When the (110) facet of Co2Fe5NiPt2 (P4mm, #99) (slab thickness = 7.6 Å) is calculated with r2SCAN+rVV10, the density of electronic states g(E) within roughly 0.2 eV on either side of the Fermi level is 0.624 states/eV per atom and the max. atomic spin moment m_s is 3.421 Bohr magnetons.
When Fe9LaY2 (R-3m, #166) is calculated with MACE-MPA-0 (machine-learned potential), the bulk modulus B is 108 GPa.
When Mg2SeTe (R3m, #160) is calculated with DFT-r2SCAN, the V/N is 30 Å^3/atom.
When Si substituting for Ge in SrPt4Ge12 (Im-3) (8.33% Si) is calculated with r2SCAN+SOC, the density of electronic states g(E) within roughly 0.4 eV on either side of the Fermi level is 0.445 states/eV per atom.
We ran r2SCAN+D3(BJ)-ATM on a neutral indium vacancy defect (Vac_In) in InOTi3 (Cmcm, #63) (30 atoms per supercell, pure elements as reference) and found that its E_f is 2.7 eV.
We ran DFT-r2SCAN on substitutional gold on the silver site (Au_Ag) in AgIn2Sc3 (P-3m1, #164) (1 of 6 replaced) and found that its substitutional energy is -1.0 eV.
When substitutional molybdenum on the palladium site (Mo_Pd) (9-fold site) in pašavaite (Pb2Pd3Te2) (1 of 12 replaced) is calculated with optPBE-vdW, the density of electronic states g(E) within roughly 0.4 eV on either side of the Fermi level is 0.453 states/eV per atom.
We ran DFT-HSE06 on substitutional gallium on the aluminum site (Ga_Al) in Al3Cu3Ni2 (P-62m, #189) (1 of 9 replaced) and found that its substitutional energy is 0.4 eV.
When Br substituting for Cl (site 1 of 3) in WCl4 (C2/m) (1 in 24) is calculated with DFT-r2SCAN (remark: doubtful: it includes the strain energy of another functional's geometry), the substitutional energy is 0.4 eV.
When As4Si3 (P-43m, #215) is calculated with DFT-r2SCAN, the unit cell dimension a is 5.326 angstrom.
When substitutional nickel on the gold site (Ni_Au) (next to 1 Au, 4 Bi, 4 Cu and 1 Sn) in Au2BiCu2Sn (I4mm, #107) (1 of 10 replaced) is calculated with HSE12s, the density of electronic states g(E) within roughly 0.4 eV on either side of the Fermi level is 0.285 states/eV per atom.
We ran HSEsol on the (100) facet of As2GaIn2Sb (I-4m2, #119) (slab thickness = 6.4 Å) and found that its calculated E_g^dir is 0.919 eV.